First-principles data

We ran LDA on r²SCAN+rVV10 geometries on bismuth substituted on the hafnium site at the 180° domain wall on (010) in ferroelectric Pca2_1 Hf0.5Zr0.5O2 (with the tetragonal pattern reversed and the polar layers in register, which is locally Pbca, cations ordered in planes that alternate along c, charge -1, defect at (0, 0, 0) of the non-polar parent's cell, one defect per 53 Å² of wall, wall moving with oxygen crossing the cation plane) (remark: not checked against measurements; uncorrected for its images' field, which can attract the wall) and found that its energy barrier for the domain wall to step through the defect in the easier direction is 0.780 eV, its domain-wall step barrier through the defect, harder direction is 0.851 eV, its overall migration barrier of the domain wall past the defect in the easier direction is 0.851 eV and its ΔE_barrier for the DW to pass the defect, overall, harder direction is 0.914 eV.
We ran LDA on r²SCAN+rVV10 geometries on nitrogen substituted on the oxygen site at the 180° domain wall on (110) in ferroelectric Pca2_1 Hf0.5Zr0.5O2 (with the tetragonal pattern reversed and the polar layers in register, cations ordered in planes that alternate along c, charge -1, defect at (0.25, 0.75, 0.25) of the non-polar parent's cell, 3-fold O site, one defect per 74 Å² of wall, wall moving with oxygen crossing the cation plane) (remark: not checked against measurements; depends on the cell's width; uncorrected for its images' field, which can attract the wall) and found that its energy barrier for the domain wall to step through the defect in the easier direction is 0.240 eV, its domain-wall step barrier through the defect, harder direction is 0.315 eV, its overall migration barrier of the domain wall past the defect in the easier direction is 0.335 eV and its ΔE_barrier for the DW to pass the defect, overall, harder direction is 0.335 eV.